First-principles data

monoclinic K2Pd2US4 in C2/m, monoclinic by r²SCAN => band centre from the Fermi level (filled shells, U 5f) -1.30 eV, electrons per atom (filled shells, S 3p) 4.6, band centre from the Fermi level (filled shells, S 3p) -3.61 eV
rhombohedral Sc3ZrAu4 in R-3m, rhombohedral by r²SCAN => wavelength (dip in reflectance) 490 nm, reflectance (dip in reflectance) 27 %